According to r²SCAN+rVV10, W2SeTe3 (space group P2/m) has an electron effective mass m* of 0.48 m_0. At the rev-vdW-DF2 level, the point defect Nb_Ti (6-fold site) in NiTi2 (space group Fd-3m) (1 out of 16) (remark: doubtful: it includes the strain energy of another functional's geometry) shows a substitutional energy of 0.51 eV. According to r²SCAN-L, the GaKH2 (001) surface (space group Cmcm) (4.5 Å thick) has a calculated E_gap of 1.58 eV. At the HSE06 level, the AgSr8 (100) surface (space group I4/mmm) (6.8 Å thick) shows a WF of 2.72 eV. According to PBEsol, Ga2SeSTe (space group Cc) has a median optical transition energy of 4.692 eV. At the PBEsol level, ZnCd6MgSe8 (space group I-4m2) shows a calculated widest DOS gap near the Fermi level EF of 0.722 eV and a calculated E_LUMO − E_HOMO of 0.722 eV. According to PET-MAD-S 1.6 (machine-learned potential), the Zr3SiN (100) surface (space group Cmcm) (5.1 Å thick) has an E_surf of 2.37 J/m2. At the HISS level, the Ag2BaSiSe2Te2 (110) surface (space group Fmm2) (3.6 Å thick) shows an E_vac − E_VBM of 6.03 eV. At the evGW0@r²SCAN level, Al4SrBaS8 (space group C222) shows a calculated E_gap of 5.60 eV. According to HISS, the point defect P_O (next to 4 Ca and 2 Sr) in Ca4SrO5 (space group C2/m) (1 out of 15) has a calculated widest DOS gap near the Fermi level EF of 1.986 eV, a calculated E_LUMO − E_HOMO of 1.854 eV, a net spin magnetic moment per cell of 1 μ_B and a maximum spin magnetic moment on a single atom of 0.584 μ_B. At the r²SCAN+D3(BJ)-ATM level, Ge substituting for Bi in Bi6TeO12 (space group R-3) (16.7% Ge) shows a net spin magnetic moment per cell of 1 μ_B and a maximum spin magnetic moment on a single atom of 0.160 μ_B. According to r²SCAN+SOC, the point defect Ga_Al (11-fold site) in Al5PtMg (space group P4/mmm) (1 out of 20) has a substitutional energy of 0.19 eV. At the PBEsol level, the IrK2Br6 (001) surface (space group C2/m) (5.9 Å thick) shows an E_surf of 0.08 J/m2. At the PBEsol level, BaGe3TeSe3 (space group Cm) shows a calculated density of 5.621 g cm⁻³, an average nearest-neighbor distance ⟨dNN⟩ of 2.640 Å, an a of 8.934 Å, a cell parameter along the b axis of 8.117 Å, a lattice parameter c of 12.46 Å and a lattice angle β of the conventional cell of 109.7 degrees. At the r2SCAN level, Rh2TiSi (space group I4/mmm) shows a calculated E_gap of 0.00 eV. At the rVV10 level, the point defect Ge_Te in 2H-WTe2 (1 out of 16) shows a substitutional energy of 1.50 eV. At the r2SCAN level, the FeCd4OSe4 (100) surface (space group I-4) (18.1 Å thick) shows a spin polarisation in the vicinity of the Fermi level of -92.17 % and a maximum spin magnetic moment on a single atom of 3.422 μ_B. At the r²SCAN-L level, the point defect Ag_Sn^{×} in SnAg2Sb (space group P21/m) (32-atom supercell, referenced to the pure elements) (remark: doubtful: it includes the strain energy of another functional's geometry) shows a defect formation enthalpy ΔHf of 0.04 eV. At the HSE06 level, In2Mg3Ca2 (space group P-1) shows an atomic volume of 27.5 Å³/atom. At the HISS level, the NbFeSr2O6 (010) surface (space group P21/c) (5.6 Å thick) (remark: not the ground state) shows a total magnetic moment per atom of 0.50 μB/atom. According to AM05, LuBiO4 (space group I41/a) (remark: doubtful: it includes the strain energy of another functional's geometry) has a formation energy of -1.92 eV per atom. At the r²SCAN+SOC level, Ti10Sn7 (space group P-31m) shows a density of electronic states g(E) within roughly 0.4 eV on either side of the Fermi level of 0.817 states/eV per atom. At the HSE06 level, a (311)-oriented film of Li2O (roughly 14 angstroms thick) shows a calculated Eg (direct) of 4.147 eV. According to BLYP, the TaCa3N3 (001) surface (space group Cmcm) (5.1 Å thick) has an electron affinity of 0.92 eV. At the HSE06 level, the point defect v_O^{×} (next to 2 Ga and 2 V) in Ga2VO4 (space group Imma) (28-atom supercell, referenced to the pure elements) (remark: doubtful: it includes the strain energy of another functional's geometry) shows a defect formation enthalpy ΔHf of 4.52 eV. According to HSE06, the Sn4SbP2 (10-11) surface (space group R-3m) (7.0 Å thick) has a calculated E_gap of 0.00 eV. At the PBEsol level, CrGe2 (space group Pnma) shows a formation energy of -0.07 eV per atom. At the r2SCAN level, the Cr2Mo (10-10) surface (space group P63/mmc) (4.1 Å thick) shows a density of electronic states g(E) within roughly 0.2 eV on either side of the Fermi level of 1.254 states/eV per atom. According to PET-OMat-S (machine-learned potential), the point defect V_In^{×} in Al4GaIn2P7 (space group Imm2) (28-atom supercell, referenced to the pure elements) has a defect formation enthalpy ΔHf of 4.06 eV. According to SevenNet-0+D3(BJ) (machine-learned potential), the Y2Se3 (010) surface (space group C2/c) (12.0 Å thick) has an E_surf of 0.66 J/m2. According to PBEsol, the point defect S_Te in RuZr6Te2 (space group P31m) (1 out of 6) has a density of electronic states g(E) within roughly 0.4 eV on either side of the Fermi level of 0.795 states/eV per atom. At the OFR2 level, Ge3SeS2 (space group Ima2) shows a calculated E_gap of 0.00 eV.